DFT results

Q: What does r²SCAN on HSE06 geometries give for Ca on Al's site next to Li on Al's site in wurtzite AlN (space group P63mc) (charge -2, spin 1/2, about Cs symmetry, nucleus: Al with 4 N at 1.83 to 1.90 Å, 1.83 Å from the atom with the most spin, mean of 2 alike)?
A: The ²⁷Al CQ is -4.24 MHz and the Voronoi spin population of the atom is -0.002 electrons.

Task: estimate the PBEsol on HSE06 geometries result for a Hf–vacancy defect pair (Hf(Al)–Vac(Al)) in sapphire (Al₂O₃) (charge -1, spin 1/2, about C1 symmetry, nucleus: Al with 6 O at 1.85 to 1.94 Å, 1.89 Å from the atom with the most spin).
Answer: ²⁷Al CQ -2.86 MHz and Voronoi spin population of the atom -0.003 electrons